DFT results

When 5-atom aluminum cluster on the (0001) surface of titanium (lowest-energy structure found, unreacted with the surface) is calculated with RPBE (remark: the same calculation in r2SCAN+rVV10 missed its lab check; a larger cell may hold a lower, longer shape; the slab's magnetism may be an artefact), the binding energy per atom against isolated adatoms (positive if bound) is 0.26 eV, the energy to detach one atom as an isolated adatom is 0.44 eV, the energy per atom relative to the bulk metal is -0.36 eV, the binding energy per atom against free atoms (positive if bound) is 3.51 eV and the energy to split into adsorbed clusters of 3 and 2 atoms is 0.58 eV. When Au_6 supported on non-terminated Ge(100) with a p(2×2) buckled-dimer structure (lowest-energy structure found, unreacted with the surface) is calculated with HSE06+D3(BJ)//r²SCAN+rVV10 (remark: the same calculation in r2SCAN+rVV10 missed its lab check; may include a change of the surface itself; rests on an intact structure that is metastable against reacting with the surface), the binding energy per atom against isolated adatoms (positive if bound) is 0.39 eV. When a 3-atom Ni cluster on bare MgO(100) (lowest form found, unreacted with the surface) is calculated with PBEsol (remark: the same calculation in r2SCAN+rVV10 missed its lab check), the binding energy per atom against isolated adatoms (positive if bound) is 1.03 eV, the energy to detach one atom as an isolated adatom is 1.80 eV, the energy per atom relative to the bulk metal is 2.34 eV and the binding energy per atom against free atoms (positive if bound) is 3.12 eV. We ran r²SCAN+rVV10 on the TiC(100)-supported Ru_6 cluster (bare support) (lowest-energy structure found, unreacted with the surface) (remark: this method missed its lab check) and found that its binding energy per atom against isolated adatoms (positive if bound) is 1.09 eV, its energy to detach one atom as an isolated adatom is 2.04 eV, its energy per atom relative to the bulk metal is 1.28 eV, its binding energy per atom against free atoms (positive if bound) is 5.39 eV and its energy to split into adsorbed clusters of 4 and 2 atoms is 1.92 eV. We ran RPBE on the NiAl(110)-supported Co_2 cluster (bare support) (lowest-energy structure found, unreacted with the surface) (remark: the same calculation in r2SCAN+rVV10 missed its lab check) and found that its binding energy per atom against isolated adatoms (positive if bound) is 0.07 eV, its energy to detach one atom as an isolated adatom is 0.14 eV, its energy per atom relative to the bulk metal is 1.33 eV and its binding energy per atom against free atoms (positive if bound) is 3.02 eV. When a cluster of 3 Ni atoms on Si(111) with each top Si atom bonded to one CH₃ (lowest-energy structure found, unreacted with the surface) is calculated with r²SCAN+rVV10 (remark: this method missed its lab check; an atom lies within the surface; the flat form isn't level), the binding energy per atom against isolated adatoms (positive if bound) is 0.14 eV, the energy per atom relative to the bulk metal is 0.66 eV and the binding energy per atom against free atoms (positive if bound) is 4.19 eV. We ran PBEsol on Mn_5 cluster on monolayer WS₂ (lowest-energy structure found, unreacted with the surface) (remark: the same calculation in r2SCAN+rVV10 missed its lab check) and found that its binding energy per atom against isolated adatoms (positive if bound) is 1.29 eV, its energy to detach one atom as an isolated adatom is 1.96 eV and its binding energy per atom against free atoms (positive if bound) is 2.31 eV. When a 4-atom Co cluster on Ir(111) (lowest form found, unreacted with the surface) is calculated with RPBE (remark: the same calculation in r2SCAN+rVV10 missed its lab check), the binding energy per atom against isolated adatoms (positive if bound) is 0.30 eV, the energy to detach one atom as an isolated adatom is 0.27 eV, the energy per atom relative to the bulk metal is 0.62 eV, the binding energy per atom against free atoms (positive if bound) is 3.73 eV and the energy to split into adsorbed clusters of 2 and 2 atoms is 0.79 eV. We ran PBEsol on a 6-atom Ru cluster on TiN(111), with a full layer of O in the places of the next N (lowest form found, unreacted with the surface) (remark: the same calculation in r2SCAN+rVV10 missed its lab check; an idealized termination) and found that its binding energy per atom against isolated adatoms (positive if bound) is 1.40 eV, its energy to detach one atom as an isolated adatom is 3.07 eV, its energy per atom relative to the bulk metal is 2.65 eV, its binding energy per atom against free atoms (positive if bound) is 5.11 eV and its energy to split into adsorbed clusters of 3 and 3 atoms is 7.38 eV. When a 6-atom Ag cluster on Ru(0001), with a full layer of H in fcc hollows (lowest-energy structure found, unreacted with the surface) is calculated with r²SCAN+rVV10 (remark: this method missed its lab check), the binding energy per atom against isolated adatoms (positive if bound) is 0.42 eV, the energy to detach one atom as an isolated adatom is 0.49 eV, the energy per atom relative to the bulk metal is 0.76 eV, the binding energy per atom against free atoms (positive if bound) is 2.41 eV, the energy to split into adsorbed clusters of 4 and 2 atoms is 0.72 eV and the energy to split into adsorbed clusters of 3 and 3 atoms is 0.68 eV. We ran rev-vdW-DF2 on a 2-atom Pd cluster on monolayer WSe2 (lowest form found, unreacted with the surface) (remark: the same calculation in r2SCAN+rVV10 missed its lab check) and found that its binding energy per atom against isolated adatoms (positive if bound) is 0.07 eV, its energy to detach one atom as an isolated adatom is 0.13 eV, its energy per atom relative to the bulk metal is 1.99 eV and its binding energy per atom against free atoms (positive if bound) is 2.03 eV. We ran HSE06+D3(BJ)//r²SCAN+rVV10 on a 2-atom Ta cluster on monolayer 1T-PtSe2 (lowest form found, including any reaction with the surface) (remark: the same calculation in r2SCAN+rVV10 missed its lab check; an atom lies within the surface; it reacts with the surface, and a lower structure may well be missing) and found that its binding energy per atom against isolated adatoms (positive if bound) is 0.58 eV and its binding energy per atom against free atoms (positive if bound) is 7.95 eV. We ran RPBE on a 4-atom Ru cluster on bare ZrN(100) (lowest form found, unreacted with the surface) (remark: the same calculation in r2SCAN+rVV10 missed its lab check) and found that its binding energy per atom against isolated adatoms (positive if bound) is 0.43 eV, its energy per atom relative to the bulk metal is 1.57 eV, its binding energy per atom against free atoms (positive if bound) is 4.41 eV and its energy to split into adsorbed clusters of 2 and 2 atoms is 0.67 eV. When Rh3 cluster adsorbed on the bare WC(0001) surface with W termination (lowest-energy structure found, unreacted with the surface) is calculated with RPBE (remark: the same calculation in r2SCAN+rVV10 missed its lab check), the binding energy per atom against isolated adatoms (positive if bound) is 0.15 eV, the energy to detach one atom as an isolated adatom is 0.41 eV, the energy per atom relative to the bulk metal is -0.49 eV and the binding energy per atom against free atoms (positive if bound) is 5.48 eV. When a 4-atom Ag cluster on bare β-Si3N4(0001) (lowest form found, unreacted with the surface) is calculated with HSE06+D3(BJ)//r²SCAN+rVV10 (remark: the same calculation in r2SCAN+rVV10 missed its lab check; the surface is metastable, as it has a lower form), the binding energy per atom against isolated adatoms (positive if bound) is 0.20 eV, the binding energy per atom against free atoms (positive if bound) is 2.48 eV and the energy to split into adsorbed clusters of 2 and 2 atoms is 0.19 eV. When Cu ad-cluster of 6 atoms on Cu(111) (lowest-energy structure found, unreacted with the surface) is calculated with r²SCAN+rVV10 (remark: this method missed its lab check), the binding energy per atom against isolated adatoms (positive if bound) is 0.42 eV, the energy to detach one atom as an isolated adatom is 0.67 eV, the energy per atom relative to the bulk metal is 0.53 eV, the binding energy per atom against free atoms (positive if bound) is 3.61 eV, the energy to split into adsorbed clusters of 4 and 2 atoms is 1.07 eV and the energy to split into adsorbed clusters of 3 and 3 atoms is 1.17 eV. When the α-Al₂O₃(0001)-supported Sb_3 cluster (bare support) (lowest-energy structure found, unreacted with the surface) is calculated with PBEsol (remark: the same calculation in r2SCAN+rVV10 missed its lab check; the flat form isn't level), the binding energy per atom against isolated adatoms (positive if bound) is 1.42 eV, the energy to detach one atom as an isolated adatom is 1.88 eV and the binding energy per atom against free atoms (positive if bound) is 2.58 eV. We ran PBEsol on a 4-atom Mo cluster on bare C54-TiSi2(001) (lowest-energy structure found, unreacted with the surface) (remark: the same calculation in r2SCAN+rVV10 missed its lab check; rests on an intact structure that is metastable against reacting with the surface; the thin slab distorts; the surface is metastable, as it has a lower form) and found that its binding energy per atom against isolated adatoms (positive if bound) is 0.88 eV, its energy to detach one atom as an isolated adatom is 1.76 eV, its energy per atom relative to the bulk metal is 1.21 eV, its binding energy per atom against free atoms (positive if bound) is 5.91 eV and its energy to split into adsorbed clusters of 2 and 2 atoms is 1.84 eV. When copper cluster (6 atoms) on SiO₂ (α-cristobalite, (101) surface, 4.9 Si-H per nm²) (lowest-energy structure found, unreacted with the surface) is calculated with HSE06+D3(BJ)//r²SCAN+rVV10 (remark: the same calculation in r2SCAN+rVV10 missed its lab check; rests on an intact structure that is metastable against reacting with the surface), the binding energy per atom against isolated adatoms (positive if bound) is 1.78 eV, the binding energy per atom against free atoms (positive if bound) is 1.93 eV and the energy to split into adsorbed clusters of 4 and 2 atoms is 2.43 eV. We ran r²SCAN+rVV10 on Ir_3 cluster on monolayer MoTe₂ (lowest-energy structure found, unreacted with the surface) (remark: this method missed its lab check; rests on an intact structure that is metastable against reacting with the surface) and found that its binding energy per atom against isolated adatoms (positive if bound) is 0.85 eV, its energy to detach one atom as an isolated adatom is 2.16 eV, its energy per atom relative to the bulk metal is 3.29 eV and its binding energy per atom against free atoms (positive if bound) is 4.29 eV. We ran PBEsol on Au_3/h-BN monolayer (lowest-energy structure found, unreacted with the surface) (remark: the same calculation in r2SCAN+rVV10 missed its lab check) and found that its binding energy per atom against isolated adatoms (positive if bound) is 1.34 eV, its energy to detach one atom as an isolated adatom is 1.21 eV, its energy per atom relative to the bulk metal is 1.98 eV and its binding energy per atom against free atoms (positive if bound) is 1.75 eV. When a 5-atom ruthenium nucleus on the clean monoclinic ZrO₂(1̄11) surface (lowest-energy structure found, unreacted with the surface) is calculated with rev-vdW-DF2 (remark: the same calculation in r2SCAN+rVV10 missed its lab check; rests on an intact structure that is metastable against reacting with the surface), the binding energy per atom against isolated adatoms (positive if bound) is 1.59 eV and the energy to detach one atom as an isolated adatom is 2.69 eV. We ran r²SCAN+rVV10 on a 3-atom Cu cluster on chlorinated monoclinic HfO2(-111), with 2.3 terminal Cl and 6.9 bridging Cl per nm² (most stable structure found, including reactions with the surface) (remark: this method missed its lab check; it reacts with the surface, and a lower structure may well be missing) and found that its binding energy per atom against isolated adatoms (positive if bound) is 0.55 eV, its energy per atom relative to the bulk metal is 1.54 eV and its binding energy per atom against free atoms (positive if bound) is 2.59 eV. We ran r²SCAN+rVV10 on 6-atom antimony cluster on the (110) surface of tungsten (lowest-energy structure found, unreacted with the surface) (remark: this method missed its lab check) and found that its binding energy per atom against isolated adatoms (positive if bound) is -0.18 eV, its energy to detach one atom as an isolated adatom is -0.10 eV, its binding energy per atom against free atoms (positive if bound) is 4.76 eV and its energy to split into adsorbed clusters of 3 and 3 atoms is -0.04 eV. We ran HSE06+D3(BJ)//r²SCAN+rVV10 on the GaN(101̄0)-supported Mn_2 cluster (bare support) (lowest-energy structure found, unreacted with the surface) (remark: the same calculation in r2SCAN+rVV10 missed its lab check) and found that its binding energy per atom against isolated adatoms (positive if bound) is -0.01 eV, its energy to detach one atom as an isolated adatom is -0.02 eV and its binding energy per atom against free atoms (positive if bound) is 2.23 eV. When In_4 cluster on graphene (lowest-energy structure found, unreacted with the surface) is calculated with PBEsol (remark: the same calculation in r2SCAN+rVV10 missed its lab check), the binding energy per atom against isolated adatoms (positive if bound) is 0.52 eV, the energy to detach one atom as an isolated adatom is 1.27 eV, the binding energy per atom against free atoms (positive if bound) is 1.47 eV and the energy to split into adsorbed clusters of 2 and 2 atoms is 1.66 eV. When 6-atom iridium cluster on the (111) surface of rhodium (lowest-energy structure found, unreacted with the surface) is calculated with r²SCAN+rVV10 (remark: this method missed its lab check; a larger cell may hold a lower, longer shape; the program warned about an electronic state; the slab's magnetism may be an artefact), the binding energy per atom against isolated adatoms (positive if bound) is 1.21 eV, the energy to detach one atom as an isolated adatom is 1.97 eV, the energy per atom relative to the bulk metal is 1.21 eV, the binding energy per atom against free atoms (positive if bound) is 6.36 eV, the energy to split into adsorbed clusters of 4 and 2 atoms is 2.66 eV and the energy to split into adsorbed clusters of 3 and 3 atoms is 2.83 eV. When the RuAl(110)-supported Mo_2 cluster (bare support) (lowest-energy structure found, unreacted with the surface) is calculated with RPBE (remark: the same calculation in r2SCAN+rVV10 missed its lab check), the binding energy per atom against isolated adatoms (positive if bound) is 0.06 eV, the energy to detach one atom as an isolated adatom is 0.11 eV, the energy per atom relative to the bulk metal is 1.35 eV and the binding energy per atom against free atoms (positive if bound) is 4.31 eV. We ran r²SCAN+rVV10 on 5-atom palladium cluster on the (0001) surface of cobalt (lowest-energy structure found, unreacted with the surface) (remark: this method missed its lab check; a larger cell may hold a lower, longer shape) and found that its binding energy per atom against isolated adatoms (positive if bound) is 0.35 eV, its energy to detach one atom as an isolated adatom is 0.63 eV, its binding energy per atom against free atoms (positive if bound) is 4.24 eV and its energy to split into adsorbed clusters of 3 and 2 atoms is 0.63 eV. When the AlN(101̄0)-supported Zn_6 cluster (bare support) (lowest-energy structure found, unreacted with the surface) is calculated with r²SCAN+rVV10 (remark: this method missed its lab check; a larger cell may hold a lower, longer shape), the binding energy per atom against isolated adatoms (positive if bound) is 0.21 eV, the energy to detach one atom as an isolated adatom is 0.00 eV, the energy per atom relative to the bulk metal is 0.40 eV, the binding energy per atom against free atoms (positive if bound) is 1.29 eV, the energy to split into adsorbed clusters of 4 and 2 atoms is 0.94 eV and the energy to split into adsorbed clusters of 3 and 3 atoms is 0.97 eV. When a 2-atom Cu cluster on bare cubic TaN(100), distorted (lowest form found, unreacted with the surface) is calculated with RPBE (remark: the same calculation in r2SCAN+rVV10 missed its lab check; a soft, vacancy-free slab, unlike the real crystal), the binding energy per atom against isolated adatoms (positive if bound) is 0.23 eV, the energy to detach one atom as an isolated adatom is 0.45 eV, the energy per atom relative to the bulk metal is 1.09 eV and the binding energy per atom against free atoms (positive if bound) is 1.95 eV. When a cluster of 6 silver atoms on a bare (101̄0)-oriented wurtzite ZnO substrate (lowest-energy structure found, unreacted with the surface) is calculated with r²SCAN+rVV10 (remark: this method missed its lab check), the binding energy per atom against isolated adatoms (positive if bound) is 0.93 eV, the energy to detach one atom as an isolated adatom is 1.05 eV, the energy per atom relative to the bulk metal is 0.88 eV, the binding energy per atom against free atoms (positive if bound) is 2.29 eV, the energy to split into adsorbed clusters of 4 and 2 atoms is 0.55 eV and the energy to split into adsorbed clusters of 3 and 3 atoms is 1.22 eV.